## trigonal ordered PtSe1.2Te0.8 (P3m1, #156), under an applied pressure of 0.5 GPa
rVV10 results
lowest zone-center optical phonon frequency (negative if imaginary): 21.30 cm^-1

## InAl2P2As (I-4m2)
SG4 results
lowest zone-center optical phonon frequency (negative if imaginary): 75.11 cm^-1
⟨ε_∞⟩: 9.589
n_∞ (orientational average): 3.096